Within r²SCAN+rVV10, (001)-oriented polar orthorhombic Hf0.5Zr0.5O2 (space group Pca2_1) between short-circuited (110)-oriented molybdenum electrodes (8 cation planes thick, ordered alloy, bcc Mo strained to fit the film, abrupt single-domain model, polarization counted from cubic fluorite, with Zn in place of all the outermost cations and 1 O removed for each outermost cation at its top interface, polarized away from the top interface, at the interface that the polarization points toward) (remark: not checked against measurements; the film reconstructed here) is found to have an areal density of contacts from the film's Zr to the electrode's Mo of 13.9 per nm², a shortest length of contacts from the film's Zr to the electrode's Mo of 2.81 Å and a mean length of contacts from the film's Zr to the electrode's Mo of 3.20 Å.